[DD-PBE0 on HSE06 geometries] gallium nitride (GaN), F-Cd pair (Fᵢ–Cd_Ga), charge -1, spin 1/2, about C1 symmetry, nucleus: Ga with 4 N at 1.96 to 2.02 Å and 1 F at 1.99 Å, 2.02 Å from the atom with the most spin: CQ(⁶⁹Ga) = 17.6 MHz, Voronoi atomic spin population ρ = -0.004 electrons